First-principles data

Q: What does HSE06 give for Li2FeO3 in C2?
A: The maximum absolute local magnetic moment on Fe (atomic-sphere integration) is 4.00 Bohr magnetons and the maximum absolute local magnetic moment on O (atomic-sphere integration) is 0.12 Bohr magnetons.

Task: estimate the r2SCAN+U result for trigonal RbLaPuCl6 in P-31c.
Answer: volume 36.7 A^3/atom

Q: What does HSE06 give for trigonal RbPtIrO6 in P312?
A: The calculated direct band gap is 1.16 eV, the calculated Eg (with SOC) is 0.24 eV and the calculated Eg^dir (with SOC) is 0.52 eV.

Task: estimate the r2SCAN+rVV10 result for cubic Cs2NaZrCl6 in Fm-3m.
Answer: Zr atomic magnetic moment μ(Zr) 0.55 Bohr magnetons

Task: estimate the r2SCAN result for orthorhombic CoNi2Zn in Pmmm.
Answer: lightness (L*) 83, a* value 4, CIE 1976 b* coordinate 3 and chroma C* 5

Q: What does r2SCAN+rVV10 give for orthorhombic SrLa2Te4 in Imma?
A: The Te 5p-band center vs. VBM (occupied states) is -1.47 eV.

Task: estimate the r2SCAN result for hexagonal Sr3PdSn3Ge2 in P-62m.
Answer: density of states at the Fermi level with spin-orbit coupling 0.35 per eV per atom

Q: What does r2SCAN give for monoclinic CsRbPuO3 in C2/c?
A: The E_hull is 67 meV/atom, the cohesion energy is 4.58 eV per atom, the ρ is 5.83 g/cm³ and the formation energy per atom including spin-orbit coupling is -2.412 eV per atom.